Simulation summary

When normal spinel Mg₂TiO₄ (ion: H, by: interstitial, directions: 1) is calculated with a learned potential (on structures that it relaxed and DFT didn't), the hydrogen interstitial migration energy along the most favorable pathway (machine-learning potential) is 0.22 eV.